Simulation summary

[r2SCAN+rVV10] Si0.5Ge0.5(100)-2×1 capped with one Cl per dimer atom, etch step (*Ge)(*Si)SiCl2 + Cl(g) → (*Si)SiCl3 + *Ge• (Cl• breaking the Si-Ge back bond, from the Si side; once the site has reacted with 1 Cl2), 1.22 nm² supercell (remark: includes the strain of a crowded layer; its electronic state is in doubt; one random arrangement of the alloy; the saddle covers only a later part of the step): ZPE(TS) − ZPE(IS), with IS the start of the reaction path = 0.00 eV
[r2SCAN+rVV10] Ge(111) with a monolayer of H (one on each outermost Ge atom), etch step (*Ge)SiHF2 + H2O(g) → *GeH + SiHF2(OH)(g) (H2O breaking the last Si-Ge back bond), cell area 1.25 nm²: new Ge-H bond length in the product = 1.54 Å
[LAK with a full core hole on r2SCAN geometries] non-crystalline In–Ga–Zn oxide with [In]:[Ga]:[Zn] = 5:1:3, O atom (neighbours In at 2.11 Å (which has 6 O), In at 2.12 Å (6 O), In at 2.21 Å (6 O)), quenched structure 1, no defects, broadening of 1 eV, energy axis shifted so the ZnO peak matches experiment (remark: not checked against measurements; a learned potential made the glass): O K-edge σ_abs at peak 1 of 5 = 0.85 Mb, O K-edge XAS peak cross-section (peak 2 of 5) = 0.70 Mb, oxygen K-edge X-ray absorption cross section at peak 3 of 5 = 0.71 Mb, peak absorption cross section σ_peak at the oxygen K edge (4th peak out of 5) = 0.41 Mb, peak absorption cross section σ_peak at the oxygen K edge (5th peak out of 5) = 0.43 Mb
[transition-state theory with Eckart tunneling on ωB97M-V//ωB97X-D3(BJ)] gas-phase addition Ta((CH3)3CN)(N(CH3)2)3 + SiH4 → TaH(SiH3NC(CH3)3)(N(CH3)2)3 (remark: not checked against measurements; may be far slower at low pressure): high-pressure-limit log₁₀(reaction efficiency per collision) at 100 °C = -11.7, high-pressure-limit log₁₀(reaction efficiency per collision) at 200 °C = -10.3, high-pressure-limit log₁₀(reaction efficiency per collision) at 300 °C = -9.3, high-pressure-limit log₁₀(reaction efficiency per collision) at 400 °C = -8.6
[RPBE//r2SCAN+rVV10] fluorine-modified amorphous HfO2 (bare starting surface, 0.8 substitutions/nm², each replacing one O with 2 F), reaction O(surface) + 2 HF(g) → 2 F(surface) + H2O(g), 1.20 nm² supercell (remark: not checked against measurements; one patch of a glass that a learned potential made): integral reaction energy at this coverage, averaged from zero coverage = -2.40 eV
[HSE06 on r2SCAN geometries] a-InGaZnO4 obtained at a quenching rate of 270 K ps⁻¹, H atom (neighbours Ga at 1.62 Å (which has 3 O), Zn at 1.84 Å (4 O); nearest O at 2.54 and 2.70 Å) at an O vacancy holding one H (charge +1; as H on metal; the missing O was bonded to 1 In, 1 Ga and 2 Zn; nearest metals Ga at 1.9 Å, Zn at 2.0 Å, In at 2.1 Å, Zn at 2.6 Å and Ga at 3.5 Å) (remark: such values missed their lab check, which had only other elements; a learned potential made the glass): ²H C_Q = 0.077 MHz, η (EFG) = 0.15
[detailed balance with unit sticking on r2SCAN+rVV10//rev-vdW-DF2] adsorbed MoF4 on Mo(110) (remark: the same calculation in rev-vdW-DF2 missed its lab check on binding energies): log₁₀ of the desorption rate coefficient in s⁻¹ at 200 °C = -27.8, log₁₀ of the desorption rate coefficient in s⁻¹ at 300 °C = -19.6, log₁₀ of the desorption rate coefficient in s⁻¹ at 400 °C = -13.9
[r2SCAN+rVV10] Pb:Hf0.5Zr0.5O2 in the non-polar Pbcn phase, with Pb on 3.12% of cation sites and compensating V_O on 1.56% of O sites, zero stress, one Zr16Hf15PbO63 special quasirandom structure (SQS): ECN of Pb = 4.9, average length of bonds to Pb = 2.375 Å, ECN of Hf = 5.7, average length of bonds to Hf = 2.078 Å, ECN of Zr = 5.7, average length of bonds to Zr = 2.092 Å
[r2SCAN+rVV10] bare Ru(0001) slab, H2O adsorbed on a full inhibitor layer of butylamine (bound by BuNH2 → C4H10N* + ½ H2; 2.5 per nm²), surface cell area 1.57 nm²: nearest-neighbor distance from the molecule's O to surface H = 2.08 Å, net QTAIM (Bader) charge of the adsorbed species = -0.08 e
[DFT-LDA] lanthanum-doped wurtzite AlN, 8.33% of cation sites, column-ordered along the c direction, σ = 0, Al44La4N48 supercell (remark: the same calculation in r2SCAN+rVV10 missed its lab check): ε∞,⊥ = 5.02, electronic contribution-only relative permittivity ε∞,33, 3 ∥ c = 5.09
[DFT-LDA] wurtzite AlN doped with 25% Gd on the cation sites, σ = 0, Al36Gd12N48 SQS (one configuration), homogeneous P reversal, wurtzite → h-BN-like → inverted wurtzite: ½ΔP on switching, c-axis component = 114.6 μC/cm²
[PBE0-D3(BJ)/SMD//B3LYP-D4 with no outer waters] aqueous conversion of [Co(C2H3O2)(H2O)5]²⁺ (octahedral, singlet, ligand bound by 1 carboxyl O) to [Co(C2H3O2)(H2O)4]²⁺ (octahedral, singlet, ligand bound by 2 carboxyl O), balanced by liquid water; ligand, in any protonation state: acetate (remark: not checked against measurements): standard-state Gibbs free energy change (25 °C) = 11.5 kJ/mol
[r2SCAN+rVV10] TiCl4 adsorbed on the clean Ni(111) surface, coverage 1.20 per nm², reacted: split into TiCl3 (on Ni) and Cl (on Ni), 1 Ti-Cl bond opened (remark: this method missed its lab check; other products may be lower): E_ads for reactive adsorption from the gas phase (negative if exothermic) = -2.76 eV
[ωB97M-V//ωB97X-D3(BJ)] gas-phase bond cleavage in HfCl3(NSi2H6)⁺ yielding neutral Cl and a rearranged isomer of HfCl2(NSi2H6)⁺ (remark: not checked against measurements): dissociation energy at 0 K = 2.04 eV
[r2SCAN with semicore states] non-crystalline In–Ga–Zn oxide with [In]:[Ga]:[Zn] = 2:3:1, In atom (bonded to 6 O at 2.10 to 2.45 Å), quenched structure 2, no defects (remark: such values missed their lab check, which had only other elements; a learned potential made the glass): QCC C_Q for In-115 = -227 MHz
[r²SCAN] non-crystalline In–Ga–Zn oxide with [In]:[Ga]:[Zn] = 1:3:6, O atom (bonded to 1 Ga and 2 Zn; 2.85 Å from the defect) at an O vacancy holding one H (charge -1; as H on metal; the missing O was bonded to 1 Ga and 2 Zn; nearest metals Ga at 1.5 Å, Zn at 1.7 Å, Zn at 1.8 Å, Zn at 2.7 Å and Ga at 3.3 Å) (remark: not checked against measurements; a learned potential made the glass; metals trap two of the electrons, and in HSE06 such forms are almost never as stable as charge +1; without the cell's charged background, about 0.2 eV higher per unit of positive charge; with the core hole its sign may differ): initial-state O 1s core-level binding energy shift relative to the O average in the defect-free film = -0.76 eV, O 1s binding energy shift in the initial-state approximation, relative to the same atom without the defect = 0.10 eV
[r²SCAN] Σ9 (771)/(-5-57) asymmetrical [1-10] tilt grain boundary in fcc rhodium (remark: this method missed its lab check): grain-boundary energy γGB = 1.287 J m⁻², excess volume divided by interface area, δV = 0.27 Å
[r2SCAN+rVV10] wurtzite Ga0.75Sc0.25N doped with 8.33% In on the cation sites, zero stress, one Ga32Sc12In4N48 special quasirandom structure (SQS): mean Ga charge state from Bader partitioning, positive for electron loss = 1.65 e, mean In charge state from Bader partitioning, positive for electron loss = 1.55 e, mean Sc charge state from Bader partitioning, positive for electron loss = 1.90 e, mean N charge state from Bader partitioning, positive for electron loss = -1.70 e
[transition-state theory with Eckart tunneling on ωB97M-V//ωB97X-D3(BJ)] oxidative addition reaction Ru(CO)3 + H2 → RuH2(CO)3 in the gas phase (remark: this method missed its lab check on rates; in ωB97M-V at 300 °C it's limited by collisions, so only an upper bound; overstated, as the saddle lies below the reactants; may be far slower at low pressure): high-pressure-limit log₁₀(reaction efficiency per collision) at 100 °C = 0.0, high-pressure-limit log₁₀(reaction efficiency per collision) at 200 °C = 0.0, high-pressure-limit log₁₀(reaction efficiency per collision) at 300 °C = 0.0, high-pressure-limit log₁₀(reaction efficiency per collision) at 400 °C = 0.0
[RPBE ΔSCF on r2SCAN+rVV10 geometries] bare, unpassivated (110) NiAl, Cl atom (bonded to Si; one of 2 alike) of intact adsorbed SiH2Cl2, at a coverage of 1.08/nm² (remark: not checked against measurements; partly dissociated, with a bond stretched by over 18%): Cl 2p3/2 BE shift (after adding the work function of the surface without adsorbates, reference: Cl attached to Si in SiH2Cl2 vapor) = -2.57 eV
[scalar-relativistic r2SCAN] two-atom system of uncharged Si and Sn in free space, lowest-energy state found, separate α and β spatial orbitals (remark: the basis may hold a barely bound electron too tightly): net number of unpaired spins at a separation of 0.45 Å = 2
[HSE06 on r2SCAN geometries] amorphous In-Ga-Zn oxide (In:Ga:Zn = 3:1:2), O atom (bonded to 2 In and 2 Zn; 3.94 Å from the defect) at interstitial H (charge -1; as H on metal; nearest metals Ga at 1.6 Å, Zn at 2.1 Å, In at 3.1 Å, Zn at 3.2 Å and In at 3.3 Å) (remark: such values missed their lab check; a learned potential made the glass; usually not the lowest form at this charge; includes a lasting rearrangement of the glass): ¹⁷O QCC (C_Q) = 0.79 MHz
[LAK on r2SCAN geometries] a-In-Ga-O (cation ratio In:Ga = 1:1), Ga atom (bonded to 4 O; 3.53 Å from the defect) at an O vacancy holding one H (charge +1; as H on metal; the missing O was bonded to 1 In and 2 Ga; nearest metals Ga at 1.8 Å, Ga at 2.2 Å, In at 2.5 Å, Ga at 2.8 Å and In at 3.6 Å) (remark: such values missed their lab check; a learned potential made the glass): gallium-71 quadrupolar coupling C_Q = 16.3 MHz
[optB88-vdW//rev-vdW-DF2] the reaction Al(iPr-amd)I2* → Al(iPr-amd)I* + I* on Al/Co-terminated CoAl(110), iPr-amd: N,N'-diisopropylacetamidinate (remark: the same calculation in rev-vdW-DF2 missed its lab check; an adsorbate has partly split; the program warned about an electronic state): forward activation barrier from the adsorbed reactant = 0.14 eV